Computed values

According to HSE06 on r2SCAN geometries, Si-site W at a perfect (undissociated) screw dislocation in silicon [Fd-3m] (Burgers vector 1/2⟨110⟩, line along ⟨110⟩, core structure: glide set, reconstructed with a double period, one defect per 15.4 Å of line) (remark: the same calculation in r2SCAN missed its lab check) has a binding energy to the dislocation (positive if they attract, Fermi level 0.22 eV above the valence band) of 1.06 eV and a binding energy to the dislocation (positive if they attract, Fermi level 0.95 eV above the valence band) of 1.10 eV.

According to HSE06 on r2SCAN geometries, Mn_Ga at the Ga core of the vacancy-type Frank partial dislocation in gallium arsenide [F-43m] (Burgers vector 1/3⟨111⟩, line along ⟨110⟩, fault plane (111), lowest core structure found, one defect per 16.0 Å of line) (remark: the same calculation in r2SCAN missed its lab check in Si; includes the potential of a charged line, which depends on the cell) has a binding energy to the dislocation (positive if they attract, Fermi level 0.1 eV above the valence band) of 0.99 eV and a binding energy to the dislocation (positive if they attract, Fermi level 1.22 eV above the valence band) of 0.61 eV.

At the r²SCAN level, substitutional Al on the In site at the In-core 90° Shockley partial in indium phosphide [F-43m] (Burgers vector 1/6⟨112⟩, line along ⟨110⟩, glide plane (111), core structure: glide set, with the double-period reconstruction, one defect per 16.7 Å of line) (remark: this method missed its lab check in Si) shows a binding energy to the dislocation (positive if they attract, charge 0) of 0.16 eV.